Simulation summary

When the reaction Ru(chd)(CO)3 → RuC9H8O3* (in which its C bonds to the surface's N; Ru(chd)(CO)3 = tricarbonyl(1,3-cyclohexadiene)ruthenium) on bare cubic TaN(100), distorted (1.54 nm² cell) is calculated with r2SCAN+rVV10 (remark: a structure isn't fully relaxed; the ideal slab's distortion is peculiar to this cell), the dTS(C–N) of the bond formed in the reaction is 2.02 Å and the minimum possible magnitude of the transition state's imaginary frequency is 197 cm-1.